DFT results

gas-phase reaction Ru(C2H5)Cp(CO) + Si(OOH)(OSiH3)3 → RuH(OOSi(OSiH3)3)(C2H5)Cp(CO), second reactant: a molecular model of a hydroperoxide; surface modeled: silica by ωB97X-D3(BJ) (remark: a species has a lower, rearranged form) -> r(H···O) in the product (cleaved bond) 3.29 Å, H–O Mayer bond order in the product (broken bond) 0.00, r(Ru–H) for the bond formed in the product 1.56 Å, Mayer bond order of the new Ru-H bond in the product 0.76, r(Ru–O) for the bond formed in the product 2.04 Å, Mayer bond order of the new Ru-O bond in the product 0.55